Calculated properties

[DFT-r2SCAN] Ni4CoFeS8 (F-43m): CIELAB lightness = 75, CIE a* = -3, CIELAB yellow-blue coordinate b* = 5, CIELAB chroma C* = 5
[DFT-r2SCAN] orthorhombic Ga6Pd5 (Immm): CIELAB lightness = 81, CIE a* = 0.00, CIELAB yellow-blue coordinate b* = 6, CIELAB chroma C* = 6
[DFT-r2SCAN] tetragonal Cu2IrNi (P4mm): CIELAB lightness = 87, CIE a* = 0.00, CIELAB yellow-blue coordinate b* = 5, CIELAB chroma C* = 5
[DFT-r2SCAN] tetragonal Pd4La2AsP3 (P-4m2): CIELAB lightness = 71, CIE a* = -2, CIELAB yellow-blue coordinate b* = 0.00, CIELAB chroma C* = 2
[DFT-r2SCAN] orthorhombic Ga4Mg (Imma): CIELAB lightness = 95, CIE a* = 0.00, CIELAB yellow-blue coordinate b* = -1, CIELAB chroma C* = 1
[DFT-r2SCAN] tetragonal Al3Ga2ZnTa2 (P-4m2): CIELAB lightness = 74, CIE a* = 2, CIELAB yellow-blue coordinate b* = -3, CIELAB chroma C* = 4
[DFT-r2SCAN] tetragonal Ga5RhCa (P4/mmm): CIELAB lightness = 84, CIE a* = 2, CIELAB yellow-blue coordinate b* = 3, CIELAB chroma C* = 3
[DFT-r2SCAN] orthorhombic Pb3Pt2RhLaCa2 (Amm2): CIELAB lightness = 77, CIE a* = -1, CIELAB yellow-blue coordinate b* = 4, CIELAB chroma C* = 4